Computed values

When CuMg14BS16 (I-42m) is calculated with r2SCANh, the volume is 21.5 Å³ per atom. We ran r2SCANh on CuSb31O48 (P1) and found that its volume is 17.0 Å³ per atom. When Sr2Ce4HfN8 (I4/mmm) is calculated with DFT-r2SCAN, the volume is 16.6 Å³ per atom. We ran DFT-r2SCAN on strontium thioaluminate (C2/c) and found that its volume is 25.4 Å³ per atom. When Li4CaMg2Si2N6 (P-1) is calculated with HSEsol, the volume is 10.3 Å³ per atom. When Li2GdSiN3 (C2/m) is calculated with DFT-r2SCAN, the volume is 12.6 Å³ per atom. We ran DFT-r2SCAN on Ta2N3 (P-4m2) and found that its volume is 10.2 Å³ per atom. When Ba8Hf6O19 (P4/mmm) is calculated with DFT-r2SCAN, the volume is 15.9 Å³ per atom. We ran r2SCAN+rVV10 on ZrSe2 (Fd-3m) and found that its volume is 26.1 Å³ per atom. We ran DFT-r2SCAN on CaAl3 (P63/mmc) and found that its volume is 20.3 Å³ per atom. When ScZr2V3N3 (Pmmn) is calculated with DFT-r2SCAN, the volume is 12.6 Å³ per atom. We ran DFT-HSE06 on K3NaSn4O6 (R3) and found that its volume is 20.4 Å³ per atom. We ran rev-vdW-DF2 on Sb2Si15As16S15 (P1) and found that its volume is 23.7 Å³ per atom. When KNaBiS2 (P-1) is calculated with r2SCAN+rVV10, the volume is 28.6 Å³ per atom. When ordered AgIn0.5Ga0.5TeSe (C2) is calculated with r2SCAN+rVV10, the volume is 28.8 Å³ per atom. We ran r2SCAN+rVV10 on Ga3Te2Se (Cmcm) and found that its volume is 28.4 Å³ per atom. We ran DFT-r2SCAN on Cd7Zn24GeSiTe31 (R3m) and found that its volume is 29.8 Å³ per atom. When Co3O4(OH)2 (Pnma) is calculated with r2SCAN+U, the volume is 7.7 Å³ per atom. When Cd2ZnSe3 (Imm2) is calculated with r2SCAN+rVV10, the volume is 26.2 Å³ per atom. We ran DFT-r2SCAN on Pt5Cu3Zn (P-3m1) and found that its volume is 14.0 Å³ per atom. When Bi2SeS3 (Cmc21) is calculated with vdW-DF-cx, the volume is 24.9 Å³ per atom. We ran DFT-r2SCAN on Ti9Nb9Zn17Ga37 (Immm) and found that its volume is 15.1 Å³ per atom. We ran DFT-r2SCAN on Sr7LaFeNb15O48 (P1) and found that its volume is 13.1 Å³ per atom. When MgFeO2 (I41/amd) is calculated with DFT-HSE06, the volume is 9.7 Å³ per atom.